Benchmark for LuFe4P12 (Im-3)

### Lattice constant a
| source | value | notes |
|---|---|---|
| DFT (LDA) | 7.655 Å | calculated |
| experiment | 7.777 Å | filled skutterudite |